First-principles data

| compound | space group | method | remark | hole effective mass (harmonic mean over directions) [m0] |
|---|---|---|---|---|
| SnSc2MgN4 | I-42m | TASK | - | 1.585 |
| SnLiKS2 | C2/m | DFT-LDA | doubtful | 2.122 |